Calculated properties

wurtzite InN (space group P63mc) (-4.5% biaxial strain in the (10-10) plane) was studied in GFN1-xTB (tight binding), where its strain-induced change in total energy equals 28.87 meV/atom and its mean in-plane stress σ∥ (positive = tensile) equals -6.036 GPa.
Within TPSS, Ge2SbGaTe5 (space group P3m1) ((0001) in-plane biaxial strain of -2%) is found to have a DOS within ~0.2 eV of EF of 0.326 states/eV per atom.